DFT results

compound	symmetry	theory	remark	hole effective mass mh* harmonically averaged over directions [m₀]
C₁₆H₄Br₄N₄	P1̄	vdW-DF2	doubtful	1.107